DFT results

rhombohedral Ag3MnSc3Se8 (R-3m) by PET-OMat-S (machine-learned potential) -> C44 1.48 GPa, ν (Hill average) 0.421
Cl2Zn, free-standing 2D crystal, biaxial strain ε_∥ = -0.75% by PET-OMAD-S (machine-learned potential) -> E(ε) − E(0) 0.739 meV per atom, mean in-plane 2D stress (positive = tensile) -0.451 N/m
cubic CdGeMg (F-43m), uniaxial strain ε = +2.25% along [111] by HISS (remark: doubtful: the result may have an error that comes from the set-up or the analysis) -> volume 22.2 Å³/atom
rhombohedral Ir3RuSe8 (R-3) by SevenNet-0 (machine-learned potential) -> K_0 128 GPa
orthorhombic NiO2Sb (C2221), FM ordering by PBEsol -> D(E) averaged from about 0.4 eV below to about 0.4 eV above E_F 0.235 states/eV per atom, spin polarisation of the electronic states near the Fermi level -62.96 %, maximum atom-resolved spin moment 0.888 Bohr magnetons
monoclinic C18H8N4O2 (C2/m), at a pressure of 2 GPa by r²SCAN+D3(BJ) (remark: doubtful) -> m_e* 1.30 m_e
Lu2Pb2O7 (Fd-3m), on the lattice of Lu2Ru2O7 by r2SCAN -> strong optical absorption onset E_onset at 10 μm⁻¹ 3.442 eV, optical reflectivity at a wavelength of 589 nm 15.98 %, n(589 nm) 2.332, Im(ñ) at 589 nm 0.001, n(193 nm) 2.058, Im(ñ) at 193 nm 0.585
In2Al4As5Sb (P3m1) by AM05 -> theoretical direct band gap 0.294 eV
tetragonal Au4Ti (I4/m), uniaxial strain ε = -1.5% along [110] by SevenNet-0 (machine-learned potential) -> E(ε) − E(0) 0.397 meV per atom, σ (uniaxial, tension positive) -0.487 GPa
YScS (P4/nmm) by SG4 -> D(E) averaged from about 0.2 eV below to about 0.2 eV above E_F 0.698 states/eV per atom, Voigt–Reuss–Hill shear modulus 58.79 GPa, E_VRH 143.7 GPa, C11 147.0 GPa, C12 75.28 GPa, C13 41.98 GPa
LaCmBr3Cl3 (P-6), +3% uniaxial strain along [11-20] by HSE06+BSE (remark: doubtful) -> binding energy of the first direct exciton 0.975 eV, E_opt (first bright exciton) 4.159 eV, n_BSE(589 nm) 2.060
cubic CdPo (F-43m) by LDA -> polycrystalline longitudinal elastic wave velocity v_l 2.752 km/s, transverse acoustic velocity v_T in polycrystalline form 1.221 km/s, Debye temperature from elastic constants 123.6 K